Simulation summary

Sn4PbGe3Se8, 2D form by DFT (LDA) (remark: doubtful) → VBM depth below vacuum 4.4 eV
BaCd2CSe (P3m1), neutral interstitial O atom, biaxially strained by -1% in the (0001) plane (ordered-cell indices), supercell of 30 atoms, chemical potentials of the pure elements by DFT-PBEsol (remark: doubtful: it includes the strain energy of another functional's geometry) → E_f -3.2 eV
Bi2TiMoO8 (C2), neutral Bi vacancy (site 2 of 2), 24-atom supercell, referenced to the pure elements by DFT-PBE → E_f 6.2 eV
hcp Cu by rSCAN → density of states within about 0.4 eV of the Fermi energy 0.299 states/eV per atom
B3N2As (Imm2), (100)-oriented surface, t_film = 8.6 Å by DFT (LDA) → electron affinity (EA) 4.4 eV
Cd3HgTe4 (Cm) by DFT-PBEsol → cell parameter a 17.04 Å, lattice parameter b 4.606 Å, unit-cell parameter c 7.948 Å, density ρ 6.309 g/cc, average nearest-neighbour interatomic distance 2.816 Å, cell angle beta (conventional cell) 117.8 deg
SnSb2S2Te2 (R3m), 2D form, thickness 1 layer by rev-vdW-DF2 → formation energy -0.2 eV/atom
tetragonal Nb5Ge3, Bi on the Ge site (9-fold site), x_Bi = 8.33% by DFT-PBE → density of states within about 0.4 eV of the Fermi energy 0.488 states/eV per atom
GeSi3 (P3m1), neutral Ge vacancy (next to 1 Ge and 3 Si), supercell size: 36 atoms by PW91 (remark: doubtful) → total magnetization of the cell 0.350 μ_B, largest on-site spin moment 0.025 μ_B
NdB6 (Pm-3m), neutral B vacancy, supercell size: 28 atoms by DFT-PBEsol (remark: doubtful) → density of states within about 0.4 eV of the Fermi energy 0.900 states/eV per atom
NaTiAsCl (R3m), (11-20)-oriented surface, t_film = 5.2 Å by DFT (LDA) → surface energy 0.5 J m⁻²
Co2AgCu (Cm), (010) surface, 7.7 Å film by DFT-PBEsol → density of states within about 0.2 eV of the Fermi energy 0.993 states/eV per atom, spin polarisation in the vicinity of the Fermi level -65.97 %, largest on-site spin moment 1.802 μ_B
TaWS4 (P-6m2) by rev-vdW-DF2 → density of states within about 0.4 eV of the Fermi energy 0.347 states/eV per atom, G_VRH 35.29 GPa, Hill-averaged Young's modulus 88.00 GPa, second-order elastic constant C11 216.0 GPa, second-order elastic constant C12 61.07 GPa, second-order elastic constant C13 9.05 GPa
NaNbO2 (P63/mmc) by revPBE (remark: doubtful: it includes the strain energy of another functional's geometry) → formation energy -2.1 eV/atom
InGaAl2N4 (Pm), Hg on the Ga site, 1 out of 4 by DFT-PBEsol → total magnetization of the cell 0.918 μ_B, largest on-site spin moment 0.139 μ_B
InPb (I-4m2) by DFT-PBEsol → cell volume per atom 29 Å3/atom